DFT results

At the r²SCAN level, ZrAuGa [P-6m2] shows an average Bader volume of Zr of 14.7 Å3, an average Bader volume of Au of 24.2 Å3 and an average Bader volume of Ga of 16.6 Å3.